With r2SCAN shifted to the HSE06 gap, we obtain for AuGa2LiSe4 (I-4) a static refractive index n(0) of 2.67, an electronic contribution to the dielectric constant of 7.11, a n(589 nm) of 3.01, a birefringence in the long-wavelength limit of 0.049, a birefringence at 589 nm of 0.087 and an optical absorption edge at 1 μm⁻¹ (direct transitions only) of 1.80 eV. Calculations on Ca6NbO8 (Fm-3m) with r2SCAN meta-GGA yield a zz component of the Ca electric-field-gradient tensor in its principal axis system of 2.65 ×10²¹ V/m², an asymmetry parameter of the electric field gradient at Ca of 0.55, a magnitude of the Ca quadrupole coupling constant of 2.62 MHz, a highest-frequency Ca NQR line of 0.543 MHz, a zz component of the Nb electric-field-gradient tensor in its principal axis system of 5.43 ×10²¹ V/m² and an asymmetry parameter of the electric field gradient at Nb of 0.00.